First-principles data

LDA predicts that Ni3TeP3Cl3 (space group R3, No. 146) (ε_[0001] = -1.6%, uniaxial) has a DOS within ~0.2 eV of EF of 0.604 states/eV per atom, an E(ε) − E(0) of 0.400 meV per atom and an applied uniaxial stress (σ > 0 for tension) of -0.459 GPa.